First-principles data

Within r2SCAN + T-matrix and Boltzmann transport, interstitial Ni in BN (F-43m) (charge +2, 2 unpaired electrons, no free-carrier scattering) (remark: this method missed its lab check on dopants that give free carriers; the defect's scattering is probably a little low; leaves out scattering by the defect's spin or reorientation; rough, as a distortion around the defect is nearly unstable) is found to have a lattice thermal conductivity at 300 K (1e17 defects/cm³) of 809 W/(m K), a lattice thermal conductivity at 300 K (1e18 defects/cm³) of 765 W/(m K), a lattice thermal conductivity at 300 K (1e19 defects/cm³) of 562 W/(m K) and a lattice thermal conductivity at 300 K (1e20 defects/cm³) of 243 W/(m K).